Simulation summary

Crystal, System, Theory, Remark, Most stable charge state for EF at the valence band maximum of orthorhombic Hf0.5Zr0.5O2 [e], Stable charge state with the Fermi level at the CBM of orthorhombic Hf0.5Zr0.5O2 [e]
O vacancy with 2 N in place of 2 O beside it near the interface of orthorhombic Hf0.5Zr0.5O2(100) on amorphous Al2O3, "depth in a-Al2O3 = 0.7 Å, relative to interface 1", r²SCAN, one site in one model; shallow levels aren't counted, 2, 0.00